Calculated properties

1. S substituted for Mo at the coincidence interface of tetragonal MoSi2(110) and the Ru(0001) surface, Γ = 1/1.24 atoms/nm², 7:19 interface supercell, twisted by 4.2°, Ru lattice strained 1.6% and 1.3%: RPBE (remark: the same calculation in r2SCAN missed its lab check; an idealized interface, with no sites tried inside the Ru; the conductor would break within itself first) ΔW_sep per solute atom (Rice-Wang), solute on the MoSi2 fracture surface, negative for embrittlement -3.16 eV
2. molecular O2 at an interstitial site in a-In-Zn-O (In:Zn atomic ratio 1:2), Fermi level at the bottom of the conduction band, with O2 gas as the reference state: HSE06 (relaxed in HSE06) (remark: a learned potential made the glass; not checked against measurements, and a related check on crystals missed; without dispersion) standard deviation of the defect formation energy over void-adjacent sites (q = 0) 0.50 eV
3. one hydrogen atom introduced into the amorphous W64B20N16 structure, one cell, most stable site, distances to neighboring W atoms 1.83, 1.85 and 1.89 Å, without ZPE correction: PBEsol on rescaled r2SCAN geometries (remark: not checked against measurements; a learned potential made the glass) absorption energy per atom at the most stable site relative to H2 gas -0.22 eV
4. N3≡Si• + SH near the polar-face Si3N4/GaN interface, 5.1 Å into amorphous Si3N4 from interface 2 (N face, (000-1), of GaN): HISS (remark: one site in one model; a lower structure may be missing; the passivant also bonds to other atoms; its rebonding leaves an atom further out short of a bond; its depth differs with its charge; the same calculation in HSE06 missed its lab check) ε(+2/0) − E_VBM, GaN 2.30 eV
5. RhCl(PF3)2 adsorbed on Rh(211) already carrying 4.5 Si adatoms per square nanometre, slab area 1.78 × 10⁻¹⁴ cm² per cell: rev-vdW-DF2 (remark: a bond is so stretched that an adsorbate may be little more than its pieces; it may split as it lands) nearest-neighbour Rh_ads–Si_surf distance 2.40 Å, shortest bond between an Rh atom of the adsorbate and an Rh atom of the surface 2.80 Å, nearest-neighbour Cl_ads–Rh_surf distance 2.42 Å, longest Rh-P bond length in the adsorbate 2.25 Å, longest F-P bond length in the adsorbate 1.59 Å
6. amorphous In-Ga-Zn-O (In:Ga:Zn = 3:1:1), In atom (bonded to 4 O at 2.01 to 2.08 Å), defect-free quenched configuration #5: r2SCAN with semicore states (remark: such values missed their lab check, which had only other elements; a learned potential made the glass) ¹¹⁵In NQCC (C_Q) 279 MHz
7. Hf(NH)Cl2* + H* -> Hf(NH)Cl* + HCl* on Hf/N-terminated HfN (100): harmonic transition-state theory on optB88-vdW//rev-vdW-DF2 (remark: the same calculation in rev-vdW-DF2 missed its lab check on barriers; the path's real top is probably higher; a lower minimum lies just before the saddle; only an estimate, as no saddle converged; a reactant or product has no intact minimum) log10 of the forward rate constant in s⁻¹ at 200 °C, per site at unit coverages -18.0, log10 of the forward rate constant in s⁻¹ at 300 °C, per site at unit coverages -12.5, log10 of the forward rate constant in s⁻¹ at 400 °C, per site at unit coverages -8.6
8. subsurface interstitial H under the Mo/Si-terminated tetragonal MoSi2(110) surface, 1.9 H atoms/nm², most stable site up to 2.15 Å deep: RPBE on rescaled rev-vdW-DF2 geometries (remark: the same calculation in rev-vdW-DF2 missed its lab check on pure metals) absorption energy per H atom with respect to H2 gas (negative when exothermic) 0.98 eV, relative energy (on-surface hydrogen taken as zero) 1.11 eV
9. wurtzite zinc oxide (P6_3mc, No. 186), vacancy–copper complex (v(O)–Cu(Zn)), spin state with total moment 1 μB for defect charge +2 and 0 μB for defect charge +1: HISS (remark: such values missed their lab check) reorganization energy in charge state +2, from the optimized geometry of charge state +1 0.98 eV, Huang–Rhys factor for lattice relaxation after the charge-state change +1 → +2, evaluated in charge state +2 25, ħω_eff, charge state q = +2, along the +2/+1 configuration coordinate 35 meV, reorganization energy in charge state +1, from the optimized geometry of charge state +2 0.93 eV, Huang–Rhys factor for lattice relaxation after the charge-state change +2 → +1, evaluated in charge state +1 25, ħω_eff, charge state q = +1, along the +2/+1 configuration coordinate 32 meV
10. amorphous In-Ga-Zn-O (In:Ga:Zn = 2:3:1), In atom (bonded to 5 O; 3.90 Å from the defect) at an O vacancy with one H 2.5 Å away (charge -1; as H on metal; the missing O was bonded to 2 Ga and 1 Zn; the metals nearest to the vacant site are Ga at 1.4 Å, Zn at 1.6 Å, Ga at 2.9 Å, Ga at 3.4 Å and Zn at 3.4 Å): HSE06 on r2SCAN geometries (remark: such values missed their lab check, which had only other elements; a learned potential made the glass; metals trap two of the electrons, and in HSE06 such forms are almost never as stable as charge +1) ¹¹⁵In NQCC (C_Q) 130 MHz
11. perovskite BaZrO3 with 1 Bi and 1 Li both substituting for Ba per 8 formula units, lowest-energy arrangement found, stress-free, space group P4mm, pseudocubic axes with a ≤ b ≤ c, single domain at 0 K, clamped strain: PBEsol (remark: the same calculation in r2SCAN+rVV10 missed its lab check; the cell is polar, so this may be a frozen ferroelectric's response) mean static relative permittivity 38.1, static dielectric constant along a 39.7, static permittivity in the b direction 39.7, static relative permittivity along the c axis 35.0
12. h-boron nitride, magnesium–carbon complex (Mg(B)–C(B)), at the measured lattice, charge 0, atom: Mg with 4 N at 1.88 to 2.20 Å, part of the defect: PBEsol ΔSCF on r2SCAN geometries (remark: such values missed their lab check, which had only other elements; the frozen core may make Mg's shifts 10 to 20% too large) Mg 2p XPS chemical shift vs. Mg on the B site (q = -1) 1.29 eV